Calculated properties

GW (G0W0@r2SCAN) run on Ba3In2As2P2 (space group #8), -0.75% biaxial strain in the (001) plane finished: calculated E_g = 0.7 eV